First-principles data

| formula | case | theory | remark | result |
|---|---|---|---|---|
| GaN (P63mc) with Si on 2.78% of the Ga sites (1.2×10²¹ cm⁻³) | periodic array of neutral dopants, at the undoped r2SCAN lattice, no spin-orbit coupling | r2SCAN meta-GGA | the same calculation in HSE06 missed its lab check | theoretical change in the band gap (undoped host with as many electrons in jellium) -0.023 eV; rise of the absorption edge (undoped host with as many electrons in jellium) 1.509 eV; optical effective mass (undoped host with as many electrons in jellium) 0.462 m_e; unscreened plasma energy (undoped host with as many electrons in jellium) 1.91 eV |
| 2H-MoTe2 (P63/mmc) with Ta on 12.5% of the Mo sites (1.6×10²¹ cm⁻³) | bulk layered crystal, periodic array of neutral dopants, at the undoped r2SCAN+rVV10 lattice, no spin-orbit coupling | LAK on r²SCAN+rVV10 geometries | the same calculation in HSE06 missed its lab check | theoretical change in the band gap (undoped host with as many holes in jellium) -0.002 eV |
| In2O3 (Ia-3) with W on 3.12% of the In sites (9.5×10²⁰ cm⁻³) | periodic array of neutral dopants, site beside 6 O, at the undoped r2SCAN lattice, site symmetry 2, no spin-orbit coupling | r2SCAN meta-GGA | the same calculation in HSE06 missed its lab check; another form is close in energy, and other methods may prefer it | theoretical change in the band gap (undoped host with as many electrons in jellium) -0.020 eV; rise of the absorption edge (undoped host with as many electrons in jellium) 1.206 eV; optical effective mass (undoped host with as many electrons in jellium) 0.388 m_e; unscreened plasma energy (undoped host with as many electrons in jellium) 1.84 eV |
| 4H-SiC (P63mc) with Al on 2.78% of the Si sites (1.3×10²¹ cm⁻³) | periodic array of neutral dopants, site beside 4 C (hexagonal), at the undoped r2SCAN lattice, site symmetry 3m, no spin-orbit coupling | r2SCAN meta-GGA | the same calculation in HSE06 missed its lab check; another form is close in energy, and other methods may prefer it | theoretical change in the band gap (undoped host with as many holes in jellium) 0.033 eV; optical effective mass (undoped host with as many holes in jellium) 1.07 m_e; unscreened plasma energy (undoped host with as many holes in jellium) 1.31 eV |
| R3m phase of InGaZnO4 with hafnium impurities occupying 6.25% of the gallium lattice sites (7.7×10²⁰ per cm³) | ordered uncharged dopants in a crystal with separate gallium and zinc layers, r2SCAN-optimized lattice of the undoped material, spin-orbit effects ignored | r2SCAN meta-GGA | the same calculation in HSE06 missed its lab check | theoretical change in the band gap (undoped host with as many electrons in jellium) -0.001 eV; rise of the absorption edge (undoped host with as many electrons in jellium) 1.007 eV; optical effective mass (undoped host with as many electrons in jellium) 0.390 m_e; unscreened plasma energy (undoped host with as many electrons in jellium) 1.65 eV |
| 1.56 at.% As-substituted Si (Fd-3m, impurity density 7.7×10²⁰ cm⁻³) | periodically repeated neutral dopants, lattice constants fixed at the undoped r2SCAN values, no SOC | r2SCAN meta-GGA | the same calculation in HSE06 missed its lab check | theoretical change in the band gap (undoped host with as many electrons in jellium) -0.008 eV; optical effective mass (undoped host with as many electrons in jellium) 0.361 m_e; unscreened plasma energy (undoped host with as many electrons in jellium) 1.72 eV |
| ZnO (P63mc) with In on 6.25% of the Zn sites (2.6×10²¹ cm⁻³) | periodic array of neutral dopants, at the undoped r2SCAN lattice, no spin-orbit coupling | LAK on r²SCAN geometries | the same calculation in HSE06 missed its lab check | theoretical change in the band gap (undoped host with as many electrons in jellium) -0.026 eV; rise of the absorption edge (undoped host with as many electrons in jellium) 1.948 eV; optical effective mass (undoped host with as many electrons in jellium) 0.579 m_e; unscreened plasma energy (undoped host with as many electrons in jellium) 2.51 eV |
| rhombohedral InGaZnO4 (R3m) with Ge substituting for 25% of the Ga (3.1×10²¹ dopants per cm³) | ordered uncharged dopants in a crystal with separate gallium and zinc layers, r2SCAN-optimized lattice of the undoped material, spin-orbit effects ignored | TASK on r²SCAN geometries | the same calculation in HSE06 missed its lab check | theoretical change in the band gap (undoped host with as many electrons in jellium) -0.074 eV; rise of the absorption edge (undoped host with as many electrons in jellium) 1.866 eV; optical effective mass (undoped host with as many electrons in jellium) 0.649 m_e; unscreened plasma energy (undoped host with as many electrons in jellium) 2.55 eV |